Calculated properties

* Ti$_2$CN (R$\bar{3}$m), +3% biaxial strain in the (0001) plane, other dimensions held: PBE density of states N(E) averaged over approximately E$_F$ ± 0.2 eV 0.356 states/eV per atom, average Fermi velocity 5.547 10⁵ m/s, energy relative to the unstrained structure 32.64 meV atom⁻¹, half-trace of the in-plane stress tensor (compression negative) 17.31 GPa
* CSi7 (P3m1): PBE density of states N(E) averaged over approximately E$_F$ ± 0.2 eV 0.098 states/eV per atom
* AuPtEu$_2$ (Fm$\bar{3}$m): PBEsol (remark: doubtful) density of states N(E) averaged over approximately E$_F$ ± 0.2 eV 1.563 states/eV per atom, spin polarization near the Fermi level 70.73 %
* ordered Ta$_{0.5}$Nb$_{0.5}$WC$_2$ (P2/m), -1% biaxial strain in the (100) plane: PBE density of states N(E) averaged over approximately E$_F$ ± 0.2 eV 0.399 states/eV per atom, energy relative to the unstrained structure 3.912 meV atom⁻¹, half-trace of the in-plane stress tensor (compression negative) -5.796 GPa
* ordered Zr$_{0.5}$Ti$_{0.5}$N (P$\bar{6}$m2), +1.5% biaxial strain in the (0001) plane: LDA density of states N(E) averaged over approximately E$_F$ ± 0.2 eV 0.248 states/eV per atom, energy relative to the unstrained structure 9.010 meV atom⁻¹, half-trace of the in-plane stress tensor (compression negative) 9.422 GPa
* NiPdSi$_2$ (Pmc2$_1$): RPBE density of states N(E) averaged over approximately E$_F$ ± 0.2 eV 0.262 states/eV per atom
* Cr2AlC MAX phase (P63/mmc): WC density of states N(E) averaged over approximately E$_F$ ± 0.2 eV 0.833 states/eV per atom
* VBiSe$_4$ (Cm), at 0.5 GPa: LDA density of states N(E) averaged over approximately E$_F$ ± 0.2 eV 0.567 states/eV per atom, maximum local spin moment 0.000 μB
* Al$_5$Cu$_3$Ag$_2$ (C2/m), +4.5% shear strain between [001] and [010]: PBEsol density of states N(E) averaged over approximately E$_F$ ± 0.2 eV 0.217 states/eV per atom, energy relative to the unstrained structure 6.028 meV atom⁻¹, shear stress σ$_s$ 2.812 GPa
* NbHf$_2$TiSi$_4$ (Pmmm), +1.6% biaxial strain in the (100) plane: PBE density of states N(E) averaged over approximately E$_F$ ± 0.2 eV 0.539 states/eV per atom
* MnP-type platinum monogermanide: r²SCAN+rVV10 density of states N(E) averaged over approximately E$_F$ ± 0.2 eV 0.236 states/eV per atom
* RbVBr3 (P63/mmc), on the lattice of RbVCl3: PBEsol density of states N(E) averaged over approximately E$_F$ ± 0.2 eV 0.114 states/eV per atom, spin polarization near the Fermi level -0.25 %
* ReW$_3$ (P4/mmm): PBEsol density of states N(E) averaged over approximately E$_F$ ± 0.2 eV 0.634 states/eV per atom, average Fermi velocity 5.628 10⁵ m/s
* HgPt$_3$ (Pm$\bar{3}$m), +1.6% biaxial strain in the (111) plane: SCAN density of states N(E) averaged over approximately E$_F$ ± 0.2 eV 0.921 states/eV per atom, average Fermi velocity 4.152 10⁵ m/s, energy relative to the unstrained structure 2.536 meV atom⁻¹, half-trace of the in-plane stress tensor (compression negative) 1.971 GPa
* NbVO$_4$ (P$\bar{4}$m2): MS2 density of states N(E) averaged over approximately E$_F$ ± 0.2 eV 0.075 states/eV per atom, spin polarization near the Fermi level 70.84 %, maximum local spin moment 1.760 μB
* WTaC (P3m1): r2SCAN density of states N(E) averaged over approximately E$_F$ ± 0.2 eV 0.319 states/eV per atom, average Fermi velocity 6.962 10⁵ m/s, arithmetic mean of the Voigt and Reuss shear moduli 173.3 GPa, E$_{Hill}$ 435.9 GPa, elastic constant C$_{11}$ 539.3 GPa, elastic constant C$_{12}$ 147.6 GPa
* VZr$_2$CN$_2$ (P$\bar{3}$m1), on the lattice of Ti2VCN2: PBEsol (remark: doubtful) density of states N(E) averaged over approximately E$_F$ ± 0.2 eV 0.326 states/eV per atom
* ZrTiNi2Si4 (Pm): PBEsol density of states N(E) averaged over approximately E$_F$ ± 0.2 eV 0.326 states/eV per atom
* Cu$_2$VSc (P4/mmm): PBE density of states N(E) averaged over approximately E$_F$ ± 0.2 eV 0.951 states/eV per atom, average Fermi velocity 2.629 10⁵ m/s, spin polarization near the Fermi level 16.48 %, maximum local spin moment 1.199 μB
* molybdenum dioxide (MoO$_2$) (Pnnm), on the lattice of MnO2: LAK density of states N(E) averaged over approximately E$_F$ ± 0.2 eV 0.577 states/eV per atom
* MoPAs (Cmc21), +3.6% uniaxial strain along [100], other dimensions held: r2SCAN density of states N(E) averaged over approximately E$_F$ ± 0.2 eV 0.193 states/eV per atom, energy relative to the unstrained structure 17.06 meV atom⁻¹, tension-positive uniaxial stress 9.380 GPa
* corundum vanadium(III) oxide (R$\bar{3}$c): PBEsol (remark: doubtful) density of states N(E) averaged over approximately E$_F$ ± 0.2 eV 0.304 states/eV per atom, spin polarization near the Fermi level 19.72 %
* ZnSiSb$_2$ (R3m): PBE density of states N(E) averaged over approximately E$_F$ ± 0.2 eV 0.224 states/eV per atom, average Fermi velocity 4.516 10⁵ m/s
* tetragonal HfNbO4 (P-4m2, No. 115), external pressure of 10 GPa: revPBE density of states N(E) averaged over approximately E$_F$ ± 0.2 eV 0.654 states/eV per atom
* TaSTe (R3m): r²SCAN+D3(BJ) density of states N(E) averaged over approximately E$_F$ ± 0.2 eV 0.851 states/eV per atom, average Fermi velocity 2.449 10⁵ m/s
* PtFe$_7$ (Cmmm), on the lattice of Fe7Co: PBE density of states N(E) averaged over approximately E$_F$ ± 0.2 eV 0.931 states/eV per atom, spin polarization near the Fermi level 23.09 %, maximum local spin moment 2.500 μB
* iron(II) selenide (FeSe), 2D slab: SCAN (remark: doubtful) density of states N(E) averaged over approximately E$_F$ ± 0.2 eV 0.664 states/eV per atom
* ordered PtRuGe0.5Si1.5 (Pm, no. 6): PBEsol (remark: doubtful) density of states N(E) averaged over approximately E$_F$ ± 0.2 eV 0.112 states/eV per atom
* PbCdMg$_2$ (F$\bar{4}$3m), on the lattice of Li2CdPb: r2SCAN density of states N(E) averaged over approximately E$_F$ ± 0.2 eV 0.347 states/eV per atom
* AlCoTi$_2$ (P4/mmm): MS2 density of states N(E) averaged over approximately E$_F$ ± 0.2 eV 0.903 states/eV per atom, average Fermi velocity 2.486 10⁵ m/s, spin polarization near the Fermi level 12.61 %, maximum local spin moment 1.079 μB
* MoPtS4, sheet: PBEsol density of states N(E) averaged over approximately E$_F$ ± 0.2 eV 0.525 states/eV per atom
* Nb2Se3S, sheet: PBE density of states N(E) averaged over approximately E$_F$ ± 0.2 eV 0.816 states/eV per atom